DFT results

DFT (PBE) run on trigonal NiCoRuSi6 in P3m1 finished: a = 3.860 Å, cell parameter along the c axis = 9.606 Å, theoretical density = 5.187 g cm⁻³, average nearest-neighbor distance = 2.338 Å, minimum first-shell coordination distance d_min of Ru = 2.396 Å, longest Ru–X distance (X = first-shell neighbor) = 2.515 Å
DFT (PBEsol) run on GeTiO3 in Pm-3m (remark: doubtful) finished: effective mass of electrons = 0.27 mₑ